First-principles data

formula  system  method  remark  result
hydroxylated monoclinic HfO2(-111), with 2.3 terminal OH and 2.3 bridging OH per nm²  reaction O-H* + HfCp(NMe2)3 → O-Hf(C5H5)(NMe2)2* + HNMe2 (HfCp(NMe2)3 = (cyclopentadienyl)tris(dimethylamido)hafnium), 1.31 nm² cell  optB88-vdW//r2SCAN+rVV10  not checked against measurements  reaction energy with the products still adsorbed, referenced to the separated reactants -1.72 eV; ΔEr for non-interacting reactants going to non-interacting products -0.94 eV; desorption energy E_des of the gas-phase product 0.78 eV
clean tungsten (110) surface  MoOF4 adsorbed on a full inhibitor layer of butanethiol (bound by BuSH → C4H9S* + ½ H2; 6.1 per nm²), less one molecule per cell,, 1.48 nm² cell  rev-vdW-DF2//r2SCAN+rVV10  not checked against measurements; it binds more strongly between the inhibitors; the adsorbed precursor is ionized, so this holds only at about one per cell; the reference layer relaxed to a lower form  ΔE_ads for the molecularly adsorbed state (negative = stable) -1.41 eV